Ge (space group Fd-3m), Ge-site Mn impurity at the 90-degree Shockley partial dislocation, Burgers vector 1/6⟨112⟩, line along ⟨110⟩, glide plane (111), core structure: glide set, with the single-period reconstruction, one defect per 16.1 Å of line | r²SCAN | d_NN(Mn) at the dislocation core, q = -1 2.47 Å | net atomic charge of Mn at the dislocation core from Löwdin population analysis, charge state -1 0.98 e | Hirshfeld magnetic moment of Mn at the dislocation core in charge state -1 3.95 μ_B | distance r from the core center, most stable site, charge state -1 1.2 Å | excess Voronoi volume, in the undecorated dislocation core, of the lowest-energy site for defect charge -1 -0.6 %